TiPt4Al3 (P4/mmm) by r2SCAN meta-GGA -> crystal density 12.81 g/cc, mean NN distance 2.658 Å, unit-cell parameter a 6.484 Å, c-axis lattice parameter 2.803 Å, avg. NN distance at the Pt site (8 neighbors) 2.687 Å